DFT results

crystal & space group & theory & energy of formation [eV per atom] \\
\hline
Ag$_{9}$Ta$_{8}$O$_{24}$ & R$\bar{3}$, #148 & r²SCAN & -2.10 \\
SrNiO$_{3}$ & P6$_{3}$22, #182 & r2SCAN+U & -1.80 \\
TiNb$_{2}$O$_{6}$ & P4$_{2}$/mnm, #136 & r2SCAN+U & -3.00 \\
LaMgPd & P$\bar{6}$2m, #189 & r²SCAN & -0.66 \\
InCrNbO$_{7}$ & P$\bar{3}$, #147 & r2SCANh & -2.03 \\
Ti2Pd2In & P4/mbm & GGA-PBEsol & -0.53 \\
SrCu$_{2}$SiSe$_{4}$ & I$\bar{4}$2m, #121 & r²SCAN & -0.84 \\
AgCu$_{2}$SbSe$_{4}$ & I$\bar{4}$2m, #121 & r²SCAN & -0.21 \\